Calculated properties

1. Ba2BiTaO6 (C2/m), As substitutional on Bi (AsBi), sublattice concentration 1/4: DFT (r2SCAN) substitution energy -0.21 eV
2. Ga3Al2P2Sb3 (R3m), neutral antisite Sb on the Ga sublattice (SbGa) (next to 1 P and 3 Sb), 30 atoms per supercell: DFT (LDA) (remark: doubtful: the average over energy may be far from the value at the Fermi level itself, and can even change the other way) density of states within about 0.4 eV of the Fermi level 0.122 states/eV per atom
3. Pt2Cu13(100) (P-1), film 10.6 angstroms in thickness: HISS computed band gap 0.00 eV
4. Mn4FeRh7Si4 (P-43m): PET-OMat-S (machine-learned potential) shear modulus (Hill average) 60.87 GPa, Young's modulus (Hill average) 166.5 GPa, highest zone-centre vibration of the computed cell 330.2 cm⁻¹, Poisson's ratio (Hill average) 0.367, longitudinal speed of sound in a polycrystal 5.747 km/s, transverse speed of sound in a polycrystal 2.630 km/s
5. CaRhSiN (P4/nmm), neutral N-on-Si antisite, 32-atom cell, from the pure elements: optPBE-vdW (remark: doubtful: it includes the strain energy of another functional's geometry) formation energy 3.05 eV
6. Fe2ZnAl (I-4m2): PET-OMat-S (machine-learned potential) formation energy -0.12 eV/atom
7. SrCaSe4 (P4/nbm): hybrid DFT (HSE06) formation energy -1.46 eV/atom
8. Cs4CuAg3O4 (Fmm2): hybrid DFT (HSE06) formation energy -0.80 eV/atom
9. SbAs3Se6 (Pmc21): DFT (LDA) (remark: doubtful: it includes the strain energy of another functional's geometry) formation energy -0.11 eV/atom
10. HfTiCu3 (P4/nmm), Ta substitutional on Hf (TaHf), sublattice concentration 1/8: r²SCAN+SOC density of states within about 0.4 eV of the Fermi level 0.446 states/eV per atom
11. Te2Se (P63mc), nanosheet, 4 monolayers: DFT (LDA) (remark: doubtful) electron affinity 5.85 eV
12. Ga3Al2SbN3As3 (P31m), (10-10) surface, 10.3 Å film: DFT-PBEsol ionization potential 4.44 eV
13. Nb14MoIn (P4/mmm), vanadium substitutional on Nb (site 2 of 5), sublattice concentration 1/28: DFT (r2SCAN) lattice constant a 6.584 Å, lattice constant c 6.614 Å, mean distance from the doped site to its 8 nearest neighbours 2.865 Å, change in volume per atom -0.774 %
14. Ga3Al2P2As3 (C2): DFT (LDA) (remark: doubtful: it includes the strain energy of another functional's geometry) formation energy -0.42 eV/atom
15. Li2SnF6(001) (P42/mnm), film 18.4 angstroms in thickness: DFT (LDA) (remark: doubtful: it includes the strain energy of another functional's geometry) surface energy 0.35 J/m2
16. Mg4La3Ag4 (Immm): DFT (r2SCAN) (remark: doubtful: it includes the strain energy of another functional's geometry) formation energy -0.24 eV/atom
17. FeCo4PdPt5Cu (Pm): EAM (force field) volume 12.9 Å³/atom
18. BaSr2CrF8 (P-1), neutral Sr monovacancy (VSr), pure-element reservoirs, 36-atom supercell: DFT (r2SCAN) formation energy 5.01 eV
19. InSnI3 (Cmcm), Br substitutional on I (BrI) (site 2 of 2), sublattice concentration 1/18: hybrid DFT (HSE06) substitution energy -0.31 eV
20. Y3Pd12Bi (P4/mmm): DFT (r2SCAN) lattice constant a 4.092 Å, lattice constant c 16.40 Å
21. In2Ga3Sb5(100) (I-4m2), film 8.9 angstroms in thickness: SOGGA (remark: doubtful: it includes the strain energy of another functional's geometry) surface energy 0.51 J/m2
22. CuAgHgSiS4 (I-4): DFT-PBEsol volume 20.2 Å³/atom
23. CsRbHgSn (Amm2), neutral Sn vacancy (6-fold site), 32-atom cell, from the pure elements: SOGGA (remark: doubtful: it includes the strain energy of another functional's geometry) formation energy 1.37 eV
24. BaTiRhP2 (I-4m2): hybrid DFT (HSE06) (remark: doubtful: it includes the strain energy of another functional's geometry) formation energy -1.23 eV/atom